Simulation summary

With DFT (PBE), we obtain for the (112̄0) face of ordered AlAs₀.₅Sb₀.₅ (No. 160) (d_slab = 8.5 Å) a calculated E_g of 0.92 eV. With DFT (PBE), we obtain for the (010) surface of YF3 (Pnma) (6.9 Å film) an IP of 9.11 eV.